Calculated properties

Crystal	System	Functional	Remark	Result
O vacancy with added H near the amorphous La₂O₃/amorphous SiO₂ interface	1.6 Å into the a-SiO₂ from interface 1	r²SCAN	one site in one model; the passivant doesn't stay bonded at the defect; its depth differs with its charge; the same calculation in HSE06 missed its lab check	thermodynamic charge-state transition energy (+1/-1) measured from the valence band top of amorphous La₂O₃ 2.88 eV
an O vacancy with added 2 H near the interface of amorphous La2O3 on amorphous HfO2	0.5 Å into the amorphous HfO2 from interface 1	TASK	one site in one model; a metastable level in HSE06; the glass itself may hold the carrier; its depth differs with its charge; the same calculation in HSE06 missed its lab check	thermodynamic charge-state transition energy (+1/0) measured from the valence band top of amorphous La₂O₃ 0.72 eV